First-principles data

Formula & System & Theory & Remark & Result \\
\hline
clean TiN(100) slab & surface N atom (bonded to 5 Ti, and to Al of the adsorbate; level with the adsorbate-free surface's top heavy atom) beside the adsorbed product of the step AlCl3 → AlCl2* + Cl*, at a coverage of 0.86/nm² & RPBE ΔSCF on r²SCAN+rVV10 geometries & its lab check passed, but had no case like this; the product may have lower forms & N 1s binding energy (referenced to the Fermi level, calibrated to one measured line) 397.00 eV; ΔE$_B$(N 1s) relative to the substrate line -0.22 eV \\
W(110)/a-Al$_2$O$_3$/W(110) MIM structure with 6.2 added oxygen atoms per nm² & added N atom (bonded to 1 Al at 1.84 Å and 3 W at 2.04 to 2.13 Å; 1.2 Å outside the electrode's outer plane) at N on O's site (1.2 Å outside the electrode's outer plane) in a stack & PBEsol ΔSCF on r²SCAN geometries & atoms' shifts narrowly missed their lab check; one small model of the interface; the stack has a lower, rebuilt form; the oxide's binding energies are probably too high & N 1s BE (vs. E$_F$, calibrated to one measured line) 397.07 eV \\
a-InGaZnO$_4$ functionalized with OH at 6.9 groups/nm² & N atom (in C12H33HfN4; bonded to 2 C and Hf, and to Ga of the surface) of reacted Hf(NEtMe)4 (turned into C12H33HfN4 (with H from the slab, on Ga and O)), at a coverage of 0.43/nm² & r²SCAN ΔSCF on r²SCAN+rVV10 geometries & its lab check passed, but had no case like this; one small patch, and a learned potential made the glass; the surface is metastable, as it has a lower form; other products may be lower & N 1s binding energy (referenced to the vacuum level of the adsorbate-free surface, calibrated to one measured line) 403.17 eV \\
(111) facet of In$_2$O$_3$ in the bixbyite structure, hydroxylated to 3.4 bridging OH per nm² & N atom (in C6H18N3Sn; bonded to 2 C and Sn, and to In of the surface; one of 2 alike) of the adsorbed product of the step O-H* + Sn(NMe2)4 → O-Sn(NMe2)3* + HNMe2, at a coverage of 0.56/nm² & PBEsol ΔSCF on r²SCAN+rVV10 geometries & its lab check passed, but had no case like this; the product may have lower forms & N 1s binding energy (referenced to the vacuum level of the adsorbate-free surface, calibrated to one measured line) 403.28 eV \\
o-Hf$_{0.5}$Zr$_{0.5}$O$_2$(100) on a-SiO$_2$ & added N atom (bonded to 1 O at 1.49 Å, 1 Zr at 2.02 Å and 1 Hf at 2.14 Å; 0.6 Å into the orthorhombic Hf0.5Zr0.5O2 from the interface) at an O vacancy with added N (charge +1; 0.6 Å into the orthorhombic Hf0.5Zr0.5O2 from the interface) in a stack & HSE06 ΔSCF & atoms' shifts narrowly missed their lab check; one small model of the interface; the alloy is an ordered stand-in; includes a wider rearrangement of the stack & core-level N 1s binding energy (from the valence band maximum of orthorhombic Hf0.5Zr0.5O2, calibrated to one measured line) 394.87 eV \\
bare NiSi(010), in the setting Pnma, whose b is the shortest axis & N atom (bonded to 2 C and Zr; one of 2 alike) of intact adsorbed Zr(NMe2)4, coverage 0.44 per nm² & RPBE ΔSCF on r²SCAN+rVV10 geometries & its lab check passed, but had no case like this; the thin slab distorts; the surface is metastable, as it has a lower form; partly dissociated, with a bond stretched by over 18% & N 1s binding energy (referenced to the Fermi level, calibrated to one measured line) 398.00 eV \\
amorphous Si$_3$N$_4$ surface bearing 4.3 F nm⁻² and 4.3 NH nm⁻² & surface N atom (bonded to H and 2 Si, and to Zr of the adsorbate; 0.8 Å below the adsorbate-free surface's top heavy atom) beside intact adsorbed ZrCl4, at a coverage of 0.86/nm² & PBEsol ΔSCF on r²SCAN+rVV10 geometries & its lab check passed, but had no case like this; one small patch, and a learned potential made the glass; the surface is metastable, as it has a lower form & N 1s binding energy (referenced to the vacuum level of the adsorbate-free surface, calibrated to one measured line) 403.44 eV; ΔE$_B$(N 1s) relative to the substrate line 0.50 eV \\
a-HfO$_2$ functionalized with OH at 6.7 groups/nm² & N atom (bonded to H, and to O and 2 Hf of the surface) of intact adsorbed NH, at a coverage of 0.84/nm² & r²SCAN ΔSCF on r²SCAN+rVV10 geometries & its lab check passed, but had no case like this; one small patch, and a learned potential made the glass; a bond of the surface opens & N 1s binding energy (referenced to the vacuum level of the adsorbate-free surface, calibrated to one measured line) 403.38 eV \\
Co(0001) (clean surface) & N atom (in C6H18N3Ti; bonded to 2 C and Ti; one of 2 alike) of the adsorbed product of the step Ti(NMe2)4 → Ti(NMe2)3* + NMe2*, at a coverage of 1.19/nm² & RPBE ΔSCF on r²SCAN+rVV10 geometries & its lab check passed, but had no case like this; the product may have lower forms; the hole is probably overscreened in this small cell & N 1s binding energy (referenced to the Fermi level, calibrated to one measured line) 397.84 eV \\
bare GaN(10-10) & surface N atom (bonded to 3 Ga, and to B of the adsorbate; level with the adsorbate-free surface's top heavy atom) beside reacted B2H6 (rearranged), coverage 1.01 per nm² & r²SCAN ΔSCF on r²SCAN+rVV10 geometries & its lab check passed, but had no case like this; other products may be lower & N 1s binding energy (referenced to the vacuum level of the adsorbate-free surface, calibrated to one measured line) 402.08 eV; ΔE$_B$(N 1s) relative to the substrate line 0.29 eV; N 1s initial-state shift vs. the substrate line -0.19 eV; final-state (screening) contribution to the N 1s binding energy shift from the substrate line 0.48 eV \\
bare Ge(100), with buckled dimers (p(2×2)) & N atom (in C8H24N4Ta; bonded to 2 C and Ta; N-C 1.45 to 1.46 Å, N-Ta 2.04 Å) of the adsorbed product of the step Ta(NMe2)5 → Ta(NMe2)4* + NMe2*, coverage 0.78 per nm² & HSE06 ΔSCF on r²SCAN+rVV10 geometries & its lab check passed, but had no case like this; the product may have lower forms & N 1s binding energy (referenced to the vacuum level of the adsorbate-free surface, calibrated to one measured line) 403.25 eV \\
clean GaAs(110) slab & N atom (bonded to 2 C and Ta; one of 4 alike) of intact adsorbed Ta(NMe2)5, at a coverage of 0.74/nm² & r²SCAN ΔSCF on r²SCAN+rVV10 geometries & its lab check passed, but had no case like this & N 1s binding energy (referenced to the vacuum level of the adsorbate-free surface, calibrated to one measured line) 402.86 eV \\
hydroxylated monoclinic ZrO2(-111), with 4.5 bridging OH per nm² & N atom (bonded to H, N and C; donating an H bond to O) of intact adsorbed benzotriazole, coverage 0.75 per nm² & PBEsol ΔSCF on r²SCAN+rVV10 geometries & its lab check passed, but had no case like this; at best metastable, as a reacted form is lower; a bond of the surface opens & N 1s binding energy (referenced to the vacuum level of the adsorbate-free surface, calibrated to one measured line) 405.44 eV \\
bare cubic TaN(100), distorted & surface N atom (bonded to 5 Ta, and to Mg of the adsorbate; 0.5 Å below the adsorbate-free surface's top heavy atom) beside intact adsorbed MgCp2, coverage 0.65 per nm² & RPBE ΔSCF on r²SCAN+rVV10 geometries & its lab check passed, but had no case like this; the thin slab distorts; the surface is metastable, as it has a lower form; partly dissociated, with a bond stretched by over 18%; the slab is probably too thin, so it may be 0.4 eV off & N 1s binding energy (referenced to the Fermi level, calibrated to one measured line) 397.58 eV; ΔE$_B$(N 1s) relative to the substrate line -0.87 eV \\
hydroxylated (001) face of anatase-phase TiO$_2$ bearing 4.7 terminal OH groups per square nanometer & N atom (in C7H20NSi, which has no bond to the surface; bonded to H, 2 C and Si; donating an H bond to O) of reacted SiMe3(NEt2) (turned into C7H20NSi (with H from the slab, with no bond to the surface)), at a coverage of 0.78/nm² & HSE06 ΔSCF on r²SCAN+rVV10 geometries & its lab check passed, but had no case like this; the real surface's full reconstruction is left out; other products may be lower & N 1s binding energy (referenced to the vacuum level of the adsorbate-free surface, calibrated to one measured line) 406.53 eV \\
α-cristobalite SiO2(101) with 4.9 single silanols per nm² & N atom (in C2H7Cl2HfN2; bonded to N, 2 C and Hf) of the adsorbed product of the step O-HfCl3* + Me2NNH2 → O-HfCl2(NHNMe2)* + HCl (earlier: HfCl4 binds at O-H and loses Cl as HCl), coverage 0.61 per nm² & r²SCAN ΔSCF on r²SCAN+rVV10 geometries & its lab check passed, but had no case like this; the product may have lower forms & N 1s binding energy (referenced to the vacuum level of the adsorbate-free surface, calibrated to one measured line) 406.00 eV \\